First-principles data

With r2SCAN, we obtain for the (0001) surface of C3SnTi4 in P63/mmc a surface energy σ of 1.98 J/m2. With r2SCAN+rVV10, we obtain for the (111) surface of KTeF5 in Pbcm a surface energy σ of 0.24 J/m2. Calculations on the (211) surface of La4Si3 in I-43d with PBEsol yield a surface energy σ of 1.06 J/m2. With r2SCAN, we obtain for the (321) surface of Ag3Ge2P6Sn3 in I-43m (remark: perhaps lowered by a distortion) a surface energy σ of 0.81 J/m2.